Simulation summary

| Formula | Space group | Case | Functional | Theoretical minimum direct band gap [eV] | expt. |
|---|---|---|---|---|---|
| Zn6S2Se3Te | #156 | - | DFT (r2SCAN) | 0.859 | - |
| RbPb2Cl5 | #140 | under 3 GPa pressure | DFT (PBEsol) | 3.568 | RbPb2Cl5 (monoclinic, P21/c) at ambient pressure: band gap 4.83 eV |
| Ca2ZrTiO6 | #225 | - | hybrid DFT (HSE06) | 4.064 | - |
| Ga3AsP2O12 | #5 | biaxially strained by +1.6% in the (001) plane | DFT (r2SCAN) | 4.583 | - |
| Cd2In3AlO8 | #166 | - | PW91 | 1.248 | - |
| BaPbTi2O6 | #107 | - | GW (G0W0 from PBE) | 3.675 | - |
| MgGeAs2 | I-42d | - | DFT (r2SCAN) | 1.194 | - |
| TaSbO5 | Cmmm | - | PBE0@PBE | 2.618 | - |
| CuAu-ordered GaAlN2 | #115 | - | HSE06@PBE | 4.166 | - |
| KBiHf2O6 | #123 | - | PBE0@PBE | 4.913 | - |
| SnTeSeO8 | #156 | - | HSE06@PBE | 2.736 | - |
| YLuAl2O6 | #14 | - | HSE06@PBE | 4.662 | - |